r2SCAN+rVV10 gives P2$_1$ HfZrO$_4$(102) [ferroelectric hafnia (210)]/P2/c YTaO$_4$(001), fit 2 an interfacial work of separation of 1.89 J m-2, a shortest interatomic distance across the interface of 2.12 Å and an interface dipole Δ of -0.279 eV. r2SCAN+rVV10 gives Pm$\bar{3}$m Cu$_3$Au(100)/P4/nmm WO$_3$(001) (remark: this method failed a lab check: work of separation) an interfacial work of separation of 1.13 J m-2. r2SCAN+rVV10 gives R$\bar{3}$m Sb$_2$Te$_2$Se(0001)/Cmc2$_1$ ZrGeTe$_4$(010) an interfacial work of separation of 0.209 J m-2, a shortest interatomic distance across the interface of 3.53 Å and an interface dipole Δ of -0.0913 eV. r2SCAN+rVV10 predicts that I4/mmm La$_2$O$_2$Te(103)/Pm$\bar{3}$m RbCaF$_3$(110) has an interfacial work of separation of 0.781 J m-2, a shortest interatomic distance across the interface of 2.32 Å and an interface dipole Δ of 0.126 eV.